Q: What does r²SCAN give for TiV2MoZn2C2 in P3m1 (remark: the magnetic order is undecided)?
A: The net magnetic moment μ is 0.02 μB/atom.

Q: What does r²SCAN give for AlAsO4 in I-4?
A: The net magnetic moment μ is 0.00 μB/atom.